r²SCAN predicts that BaAu₆Sn₄ in P6̄ has a density of states at the Fermi level of 0.30 per eV per atom.

r²SCAN predicts that Zr₄Ti₃ in P6₃/m has a density of states at the Fermi level of 0.99 per eV per atom.

r²SCAN predicts that Ni₉InSi₂ in P4/mmm has a density of states at the Fermi level of 0.64 per eV per atom.

r²SCAN gives Zr5CrSb2 in I4/mcm a density of states at the Fermi level of 0.75 per eV per atom.

r²SCAN gives BaAlGe₃ in Fmm2 a density of states at the Fermi level of 0.31 per eV per atom.

r²SCAN predicts that FeRh₂Ir in Cm has a density of states at the Fermi level of 0.84 per eV per atom.

r²SCAN predicts that SrIrPdAl₂ in P4/nmm has a density of states at the Fermi level of 0.46 per eV per atom.

r²SCAN gives RhIrIn₂ in P4/mmm a density of states at the Fermi level of 0.43 per eV per atom.